According to DFT (r2SCAN), InB2PAs2 (space group P3m1, No. 156) has a density of 5.061 g/cm³, a mean distance to the nearest neighbour of 2.106 Å, a lattice constant a of 3.620 Å, a lattice constant c of 9.175 Å and a mean distance from the In site to its 4 nearest neighbours of 2.470 Å. At the DFT-PBE level, Ag2InAlO4 (space group P-1) (P-1 order) shows a density of 6.604 g/cm³, a mean distance to the nearest neighbour of 2.025 Å, a lattice constant a of 6.308 Å, a lattice constant b of 6.508 Å and a lattice constant c of 8.198 Å.